Computed values

formula, space group, case, theory, remark, result
HfTi2VO8, C222, "under biaxial strain of +1.6% in the (100) plane, other dimensions fixed", PET-OMat-S (machine-learned potential), -, ΔE vs. the undeformed cell 7.165 meV atom⁻¹; average in-plane stress (σxx + σyy)/2 (tensile > 0) 5.649 GPa
Sc4AuAg2Cd, R-3m, +3% [0001] uniaxial strain, PET-OMat-S (machine-learned potential), -, ΔE vs. the undeformed cell 6.193 meV atom⁻¹; axial stress under uniaxial loading (tensile positive) 3.101 GPa
Cs2Rb2AgAuP2, C2, strained +1.2% in shear between [010] and [100], PET-OMat-S+D3(BJ) (machine-learned potential), -, ΔE vs. the undeformed cell 0.038 meV atom⁻¹; τ_shear 0.040 GPa
α-NbO2, I41/a, +1% biaxial strain in the (001) plane, DFT (r2SCAN), -, ΔE vs. the undeformed cell 2.674 meV atom⁻¹; average in-plane stress (σxx + σyy)/2 (tensile > 0) 3.602 GPa
Sc2CoRh3Sn2, Fmmm, -1.5% [100] uniaxial strain, PET-OMat-S (machine-learned potential), -, ΔE vs. the undeformed cell 1.173 meV atom⁻¹; axial stress under uniaxial loading (tensile positive) -1.463 GPa
HfS2Br2, C2/m, "under biaxial strain of +4.5% in the (001) plane, other dimensions fixed", r²SCAN+D3(BJ), doubtful: two programs disagree under rev-vdW-DF2, ΔE vs. the undeformed cell 29.29 meV atom⁻¹
TaWMo2Co12, P-6m2, "under biaxial strain of +2% in the (0001) plane, other dimensions fixed", MACE-MPA-0 (machine-learned potential), -, ΔE vs. the undeformed cell 15.95 meV atom⁻¹; average in-plane stress (σxx + σyy)/2 (tensile > 0) 10.33 GPa
CS14, R-3m, -1.5% biaxial strain parallel to (0001), PET-OMAD-S+D3(BJ) (machine-learned potential), -, ΔE vs. the undeformed cell 0.928 meV atom⁻¹; average in-plane stress (σxx + σyy)/2 (tensile > 0) -0.461 GPa
Fe2PtAl3, P4/mmm, +1% [100] uniaxial strain, PET-OMat-S (machine-learned potential), -, ΔE vs. the undeformed cell 0.509 meV atom⁻¹; axial stress under uniaxial loading (tensile positive) 1.273 GPa
Hf3TiSe5Te3, P3m1, +0.8% uniaxial strain along [1-100], rev-vdW-DF2, -, ΔE vs. the undeformed cell 0.453 meV atom⁻¹; axial stress under uniaxial loading (tensile positive) 0.762 GPa
La2Ni4ZnGa3, P-4m2, +1.2% [110] uniaxial strain, DFT (r2SCAN), doubtful, ΔE vs. the undeformed cell -0.130 meV atom⁻¹
COSe, R3m, +1.5% biaxial strain parallel to (10-10), DFT (LDA), -, ΔE vs. the undeformed cell 0.614 meV atom⁻¹; average in-plane stress (σxx + σyy)/2 (tensile > 0) 0.461 GPa